DFT results

trigonal Mo2Te3Se in P3m1, trigonal was studied in rev-vdW-DF2, where its calculated density equals 7.52 g/cm^3 and its E_compound − E_competing phases equals 19 meV per atom.
tetragonal CuCd2AlTe4 in I-42m, tetragonal was studied in r²SCAN, where its calculated density equals 5.51 g/cm^3, its E_compound − E_competing phases equals 15 meV per atom and its atomization energy per atom equals 2.82 eV/atom.
Within r²SCAN+U, triclinic Ca3Co16MnO32 in P1, triclinic is found to have a calculated density of 4.62 g/cm^3 and an E_compound − E_competing phases of 91 meV per atom.
Within r²SCAN, cubic Sc3AuN in Pm-3m, cubic is found to have a calculated density of 6.82 g/cm^3, an E_compound − E_competing phases of 44 meV per atom, an atomization energy per atom of 5.35 eV/atom and a DOS(EF) of 1.21 per eV per atom.
orthorhombic NbPdGe in Pnma, orthorhombic was studied in r²SCAN, where its calculated density equals 9.49 g/cm^3, its E_compound − E_competing phases equals 12 meV per atom, its atomization energy per atom equals 5.31 eV/atom and its DOS(EF) equals 0.56 per eV per atom.
ErCu2In in Fm-3m was studied in r²SCAN, where its calculated density equals 9.73 g/cm^3, its E_compound − E_competing phases equals 31 meV per atom and its DOS(EF) equals 0.32 per eV per atom.
CaMnP2O7 in P-1 was studied in r²SCAN+U, where its calculated density equals 3.43 g/cm^3 and its E_compound − E_competing phases equals -6 meV per atom.
Within r²SCAN+rVV10, Ag2MgGeTe4 in I-4 is found to have a calculated density of 5.44 g/cm^3, an E_compound − E_competing phases of 26 meV per atom and an atomization energy per atom of 3.07 eV/atom.
cubic Mg3CdTe4 in P-43m, cubic was studied in r²SCAN+rVV10, where its calculated density equals 4.29 g/cm^3, its E_compound − E_competing phases equals 2 meV per atom and its atomization energy per atom equals 3.00 eV/atom.
Within r²SCAN+U, monoclinic LiNi3AlO5 in Cm, monoclinic is found to have a calculated density of 5.55 g/cm^3 and an E_compound − E_competing phases of 43 meV per atom.
tetragonal Fe3CoAl4 in P4/mmm, tetragonal was studied in r²SCAN, where its calculated density equals 5.66 g/cm^3, its E_compound − E_competing phases equals 15 meV per atom, its atomization energy per atom equals 4.44 eV/atom and its DOS(EF) equals 0.23 per eV per atom.
Within r²SCAN, orthorhombic BaAu3Si2 in Pnma, orthorhombic is found to have a calculated density of 9.74 g/cm^3, an E_compound − E_competing phases of 132 meV per atom, an atomization energy per atom of 3.97 eV/atom and a DOS(EF) of 0.22 per eV per atom.